{"compound": "hexagonal BaGdPd2P2", "space_group": "P6_3/mmc, hexagonal", "method": "r²SCAN", "bulk modulus [GPa]": 92}
{"compound": "wurtz-stannite Li2CdSnS4", "method": "r²SCAN", "bulk modulus [GPa]": 39}
{"compound": "tetragonal Mg2CdZnO4", "space_group": "I-42m, tetragonal", "method": "r²SCAN", "bulk modulus [GPa]": 125}
{"compound": "rhombohedral NaInO2", "space_group": "R-3m, rhombohedral", "method": "r²SCAN", "bulk modulus [GPa]": 105}
{"compound": "orthorhombic Mn4RuGe", "space_group": "Cmmm, orthorhombic", "method": "r²SCAN", "bulk modulus [GPa]": 113}
{"compound": "orthorhombic Ta3GaSi", "space_group": "Cmmm, orthorhombic", "method": "r²SCAN", "bulk modulus [GPa]": 212}
{"compound": "orthorhombic ordered HgSe0.75S0.25", "space_group": "Pmn2_1, orthorhombic", "method": "r²SCAN", "bulk modulus [GPa]": 51}
{"compound": "cubic ordered AlSb0.125As0.875", "space_group": "F-43m, cubic", "method": "r2SCAN+rVV10", "bulk modulus [GPa]": 74}
{"compound": "trigonal SnTe2", "space_group": "P-3m1, trigonal", "method": "r²SCAN", "bulk modulus [GPa]": 20}
{"compound": "tetragonal KLiTe", "space_group": "P4/nmm, tetragonal", "method": "r²SCAN", "bulk modulus [GPa]": 21}
{"compound": "rhombohedral ZnAl4", "space_group": "R-3m, rhombohedral", "method": "r²SCAN", "bulk modulus [GPa]": 92}
{"compound": "hexagonal Ba3BiO", "space_group": "P6_3/mmc, hexagonal", "method": "r²SCAN", "bulk modulus [GPa]": 31}